Calculated properties

PET-OMAD-S (machine-learned potential) predicts that Nb₂W₄Mo₃ (P3̄m1) has a bulk modulus of 251 GPa.
HSE06 hybrid DFT predicts that HfZrTi₂As₂ (I4mm) has a bulk modulus of 151 GPa.